DFT results

With r²SCAN+rVV10, we obtain for trigonal Pd5Te8 (space group P-3m1, #164) a magnetic moment of 0.00 μB per atom.